DFT results

Task: estimate the r2SCAN meta-GGA result for lutetium substituting for scandium in Ga₅RuSc [P4/mmm, #123] (1 in 4).
Answer: substitution energy -0.01 eV

Task: estimate the DFT (PBEsol) result for iodine substituting for sulfur (site 2 of 2) in Sc₆Ge₂PS₃ [P-1, #2] (1 in 9).
Answer: substitution energy 2.61 eV

Q: What does r2SCAN meta-GGA give for gallium substituting for mercury in Hg₂MgS₃ [Imm2, #44] (1 in 10)?
A: The substitution energy is -0.60 eV.

Task: estimate the HSE06 hybrid DFT result for V substituting for Ti (6-fold site) in Ti2Ni [Fd-3m] (1 in 16).
Answer: substitution energy 0.87 eV

Q: What does r²SCAN+rVV10 give for zinc substituting for sulfur in GaS [R-3m, #166] (1 in 14)?
A: The substitution energy is 4.45 eV.

Task: estimate the DFT (PBEsol) result for magnesium substituting for lithium in LiB₆C [Amm2, #38] (1 in 8).
Answer: substitution energy 1.57 eV

Q: What does r2SCAN meta-GGA give for copper substituting for silicon in B20 NiSi [P2₁3, #198] (1 in 16)?
A: The substitution energy is -1.21 eV.

Q: What does vdW-DF3-opt1 give for gallium substituting for thallium in InTlK₂O₄ [P2/m, #10] (1 in 6)?
A: The substitution energy is -2.34 eV.